Calculated properties

formula & symmetry & system & theory & remark & result \\
\hline
LiTi2Te4 & R-3m & - & r2SCAN+rVV10 & - & D_calc 5.35 g cm⁻³; decomposition energy ΔE_d (compound minus competing phases) 64 meV per atom; cohesive energy per atom 3.93 eV/atom; total density of states (TDOS) at E_F 0.27 per eV per atom \\
CoB (cobalt monoboride) & Pnma, orthorhombic & (2 1 0) facet & PET-MAD, on structures that it relaxed and DFT didn't & on (210), next to Co & H2 dissociation barrier from the adsorbed state, with energies and relaxed structures from a machine-learned interatomic potential 0.17 eV; H2 dissociation TS energy from a machine-learning potential on structures it optimized -0.42 eV \\
AlNbZr & Pmm2, orthorhombic & - & r²SCAN & - & ΔH_f -0.35 eV/atom \\
AlSnN & Pmn21 & - & r2SCAN+rVV10 & - & D_calc 5.64 g cm⁻³; cohesive energy per atom 4.94 eV/atom; total density of states (TDOS) at E_F 0.177 per eV per atom \\
CrMn2SbS6 & Imma, orthorhombic & - & r2SCAN+rVV10 & the magnetic order is undecided & largest atom-resolved magnetic moment 4.08 μ_B; magnetization 0.39 T; magnitude of the spin polarization at the Fermi level 70 %; min(E_non-FM) − E_FM -12 meV per magnetic atom \\
TiFe2Sb & Fm-3m, cubic & (1 1 1) facet & r²SCAN & - & vacuum work function 4.29 eV \\
TiCrSrO6 & P-1, triclinic & non-spin-polarized & r²SCAN & - & D_calc 3.80 g cm⁻³; cohesive energy per atom 5.75 eV/atom \\
Mg8VO9 & P-3m1 & - & r²SCAN & - & G 132 GPa; elastic modulus 314 GPa \\
MoKO2 & R-3m, rhombohedral & - & r2SCAN+U & - & average volume per atom 13.8 Å3/atom \\
Ti3AlN5 & Cm, monoclinic & - & r²SCAN & - & D_calc 4.19 g cm⁻³; cohesive energy per atom 6.18 eV/atom \\
NaBaAlWO6 & P42/mmc & (112) surface & r²SCAN & - & VBM depth below vacuum 6.19 eV \\
La6O10 & P-1, triclinic & - & r²SCAN & - & ΔH_f -3.45 eV/atom \\